trigonal Sr3Ta2TiO9 [P-3m1], neutral Sr vacancy defect (site 2 of 2), vs. pure elements, 30 atoms/cell / r2SCAN / formation energy: 2.35 eV
Ca2PtPd3Al4 [P-4m2], neutral Ca-on-Al antisite (site 3 of 3), 40-atom cell, from the pure elements / r2SCAN+rVV10 / formation energy: 1.42 eV
rhombohedral VIn2AlO6 [R3], neutral vanadium antisite on the In site (site 2 of 2), vs. pure elements, 40 atoms/cell / PBEsol / formation energy: -1.49 eV
Mo2CSi [P-6m2], neutral H interstitial, 36-atom cell, from the pure elements / HSE06 (remark: doubtful: it includes the strain energy of another functional's geometry) / formation energy: 0.14 eV
orthorhombic SiSn [Pmm2], neutral Si vacancy defect (site 3 of 6), 24-atom host supercell, Si-rich regime / SevenNet-0 (machine-learned potential) (remark: doubtful: it relaxed to a cell whose proportions differ from the given one's by over 8%) / formation energy: -0.05 eV
tetragonal Sr2Zn5Sn3 [P4mm], neutral Sn antisite on the Zn site (next to 2 Sn and 2 Zn), vs. pure elements, 30 atoms/cell / r2SCAN+D3(BJ) / formation energy: 0.17 eV
monoclinic Cd3SeTe2 [P2], neutral Se antisite on the Te site (site 1 of 3), vs. pure elements, 24 atoms/cell / r2SCAN / formation energy: -0.33 eV
orthorhombic Fe3Ir13 [Amm2], neutral Fe antisite on the Ir site (site 3 of 7), 32-atom host supercell, Ir-rich regime / LDA (remark: doubtful: it includes the strain energy of another functional's geometry) / formation energy: 0.19 eV
Ti2Ru2NiAl [P3m1], neutral Al vacancy, 36-atom cell, from the pure elements / r2SCAN / formation energy: 3.24 eV
cubic LaPd7 [Fm-3m], neutral Pd antisite on the La site, 32-atom host supercell, Pd-rich regime / r2SCAN+SOC (remark: doubtful: it includes the strain energy of another functional's geometry) / formation energy: 0.70 eV
monoclinic Hf3CuZn8 [Cm], neutral interstitial N atom, vs. pure elements, 36 atoms/cell / HSE06 (remark: doubtful: it includes the strain energy of another functional's geometry) / formation energy: -0.60 eV
orthorhombic MgZr3N [Pmmm], neutral Zr antisite on the Mg site, vs. pure elements, 30 atoms/cell / PBEsol / formation energy: 0.43 eV
tetragonal La2Pd3Zn4Al [P-4m2], neutral interstitial He atom, vs. pure elements, 30 atoms/cell / BEEF-vdW (remark: doubtful: it includes the strain energy of another functional's geometry) / formation energy: 2.00 eV
rhombohedral MgAg3Ga3 [R-3], neutral Ag antisite on the Mg site, vs. pure elements, 28 atoms/cell / BEEF-vdW (remark: doubtful: it includes the strain energy of another functional's geometry) / formation energy: 0.47 eV
tetragonal TaWRu6 [P4/mmm], neutral Ta vacancy defect, vs. pure elements, 32 atoms/cell / PBEsol / formation energy: 4.94 eV
InGa7Sb8 [Pmm2], neutral Sb vacancy (site 6 of 6), 32-atom cell, from the pure elements / PBEsol / formation energy: 2.76 eV
triclinic In6As5Sb [P-1], neutral In antisite on the As site (site 2 of 3), vs. pure elements, 24 atoms/cell / HSE06 (remark: doubtful: it includes the strain energy of another functional's geometry) / formation energy: 0.53 eV
trigonal TaWSe2Te2 [P3m1], neutral Te vacancy defect (site 3 of 4), vs. pure elements, 36 atoms/cell / r2SCAN-L (remark: doubtful: it includes the strain energy of another functional's geometry) / formation energy: 2.31 eV
tetragonal VRh2Ga [P4/mmm], neutral vanadium antisite on the Ga site, vs. pure elements, 32 atoms/cell / r2SCAN+SOC / formation energy: 0.71 eV
hexagonal Sc3Pd2In3 [P-62m], neutral In antisite on the Sc site, vs. pure elements, 24 atoms/cell / r2SCAN / formation energy: 1.47 eV
monoclinic Sr3Pt7Au2 [C2/m], neutral Pt antisite on the Au site, vs. pure elements, 36 atoms/cell / PBEsol (remark: doubtful: it relaxed to a cell whose proportions differ from the given one's by over 8%) / formation energy: -0.02 eV
orthorhombic Cs2Li2HfSe4 [C222], neutral interstitial Hf, vs. pure elements, 36 atoms/cell / HSE06 / formation energy: 2.07 eV
TlSbSe2 [P1], neutral Sb-on-Se antisite (site 1 of 4), 32-atom cell, from the pure elements / r2SCAN (remark: doubtful: it includes the strain energy of another functional's geometry) / formation energy: 1.61 eV
rhombohedral MgVF6 [R-3], neutral interstitial F, vs. pure elements, 32 atoms/cell / optB88-vdW (remark: doubtful: it includes the strain energy of another functional's geometry) / formation energy: -1.02 eV